First-principles data

a perfect crystal of fcc Cu, pulled normal to (771) at 0 K with the lateral lattice held and no shear, in its smallest cell, which allows no slip, tension positive; RPBE; normal stress (at 0% strain): 0.0 GPa; normal stress (at 3% strain): 4.7 GPa; normal stress (at 6% strain): 8.5 GPa; normal stress (at 9% strain): 11.4 GPa; normal stress (at 12% strain): 13.2 GPa; normal stress (at 15% strain): 14.4 GPa